Simulation summary

RPBE//rev-vdW-DF2 gives F atom transfer from adsorbed SiHF2 to the Si-terminated (112) surface of tetragonal WSi2, leaving SiHF* (remark: not checked against measurements; the surface itself rearranges) a reaction energy for separately adsorbed reactants and products of -0.08 eV. r2SCAN+rVV10 predicts that the etch step *Hf + *OH + HBr(g) → *Hf-Br + H2O(g) (HBr turning OH into H2O) on aminated monoclinic HfO2(001), with 3.8 bridging NH2 and 3.8 bridging OH per nm² (1.06 nm² cell) (remark: not checked against measurements; other bonds change too; the surface is metastable, as it has a lower form) has an E_rxn, isolated reactants to isolated products of 0.77 eV, a ΔE_rxn (separated reactants → adsorbed products, before desorption) of -1.54 eV and an energy change on desorption of the gaseous product of 2.31 eV. rev-vdW-DF2//r2SCAN+rVV10 gives the reaction CF3C2H4SH → C3H4F3S* + H* (by S-H scission) on bare Mo(110) surface (in-plane cell area 1.12 nm²) (remark: not checked against measurements) a ΔE, separated reactants → adsorbed products of -3.26 eV. r2SCAN+rVV10 gives the reaction TiCl4 → TiCl4* (between the inhibitors) at a full inhibitor layer of bis(dimethylamino)dimethylsilane (bound by SiMe2(NMe2)2 → SiC6H17N2* + ½ H2; 1.9 per nm²) on bare Ru(0001) surface (in-plane cell area 1.57 nm²) (remark: not checked against measurements; other bonds change too; the inhibitors move aside, over an unknown barrier) a ΔE, separated reactants → adsorbed products of -2.30 eV. r2SCAN+rVV10//rev-vdW-DF2 predicts that the reaction AlCl* → Al* + Cl* on Co(0001) (remark: this method puts whole depositions too far uphill) has a reaction energy for separately adsorbed reactants and products of 0.56 eV. r2SCAN+rVV10//rev-vdW-DF2 gives CH3CNCH3(ads) → CH3NCCH2(ads) + H(ads) on the Cu(111) surface (remark: not checked against measurements) a reaction energy for separately adsorbed reactants and products of 0.63 eV. HSE06-D3(BJ)//r2SCAN+rVV10 gives the reaction [C2H5O]* + Mo(cht)(CO)3 → [C2H5O]Mo(cht)(CO)2* + CO (Mo(cht)(CO)3 = tricarbonyl(cycloheptatriene)molybdenum) at a full inhibitor layer of ethanol (bound by EtOH + OH* → C2H5O* + H2O; 5.4 per nm²) on amorphous Al2O3 surface bearing 7.2 OH groups per nm² (in-plane cell area 1.11 nm²) (remark: not checked against measurements; one patch of a glass that a learned potential made; the slab has a lower form) a ΔE, separated reactants → adsorbed products of 1.33 eV. r2SCAN+rVV10 predicts that the reaction Si-O + NH3 → Si-NH2 + H-O of one molecule with one Si-O bond in Si2N2O (amorphous) (scission of a representative 1.61 Å bond, with 1 O and 3 N around the attacked silicon and 2 Si subtending 163° at the leaving oxygen) (remark: this method missed its lab check on reaction energies; a learned potential made the glass; other bonds change too) has an overall reaction energy from the free gas molecule and guest-free glass to the product (negative if downhill) of 1.03 eV. r2SCAN+rVV10//rev-vdW-DF2 predicts that the reaction Ir(acac)* → Ir* + acac* on Ir(111) (acac: acetylacetonate) (remark: this method puts whole depositions too far uphill) has a reaction energy for separately adsorbed reactants and products of 0.57 eV. rev-vdW-DF2//r2SCAN+rVV10 gives the reaction toluidine → C7H8N* + H* (by C-H scission; toluidine = p-toluidine) on bare W(110) surface (in-plane cell area 1.13 nm²) (remark: not checked against measurements) a ΔE, separated reactants → adsorbed products of -3.90 eV. HSE06-D3(BJ)//r2SCAN+rVV10 predicts that the etch step (*Si)2SiCl2 + Cl2(g) → (*Si)SiCl3 + *SiCl (Cl2 breaking the Si-Si back bond; once the site has reacted with 1 HCl) on Si(111):H with one H per top Si (1.15 nm² slab cell) (remark: not checked against measurements; a ligand bridges two atoms, which the equation doesn't show; other bonds change too) has an energy change from the separated reactants to the product of -0.65 eV. optB88-vdW//r2SCAN+rVV10 predicts that the reaction MoCl5 → MoCl4* + Cl* at a full inhibitor layer of (dimethylamino)trimethylsilane (bound by SiMe3(NMe2) + H* → SiC3H9* + C2H7N; 3.0 per nm²) on hydroxylated m-ZrO2(-111), bridging OH coverage 4.5 nm⁻² (in-plane cell area 1.33 nm²) (remark: not checked against measurements; in the adsorbed product the ligand only bridges to the surface) has a ΔE, separated reactants → adsorbed products of -0.03 eV.